Simulation summary

Crystal	System	Theory	Remark	ΔE_B(O 1s, initial state) with respect to the pristine-film O average [eV]	Initial-state O 1s core-level binding energy shift relative to the same atom in the defect-free structure [eV]
a-In–Ga–Zn–O with cation ratio In:Ga:Zn = 4:1:1	O atom (bonded to 3 In and 1 Zn; to 2 In and 1 Zn without the defect; 3.60 Å from the defect) at an O vacancy holding two H (charge +2; as one H on metal and a hydroxyl; the missing O was bonded to 4 In; nearest metals In at 2.1 Å, In at 2.3 Å, In at 2.5 Å, In at 2.6 Å and Ga at 3.3 Å)	r2SCAN	not checked against measurements; a learned potential made the glass; without the cell's charged background, about 0.2 eV higher per unit of positive charge; with the core hole its sign may differ	0.28	0.45